With HSE06 hybrid DFT, we obtain for a (100)-cut slab of Ni3Ge (~9 Å thick, outermost Ni replaced by Pd) a DOS near E_F (about ±0.2 eV) of 0.350 states/eV per atom. With BEEF-vdW, we obtain for rhombohedral Cu2Sn3(0001) [R-3c, no. 167] (slab thickness = 7.9 Å) (remark: doubtful) a DOS near E_F (about ±0.2 eV) of 0.609 states/eV per atom. Calculations on ScPt4Al3 [R-3m] with HSE06 hybrid DFT yield a DOS near E_F (about ±0.2 eV) of 0.241 states/eV per atom. With v2-sregTM, we obtain for a (10-10)-cut slab of InBiO2 (thickness t ≈ 9 Å (ordered-cell indices), Au substitution at the outermost Bi sites) (remark: doubtful) a DOS near E_F (about ±0.2 eV) of 0.159 states/eV per atom.